Simulation summary

CoF2 (110), vacancy left by removing a top Co atom (originally bonded to 5 F) and 2 F, 1.25 nm^2 surface supercell | r²SCAN+rVV10 (remark: not checked against measurements) | change in energy once the other metal atoms can change sites -0.54 eV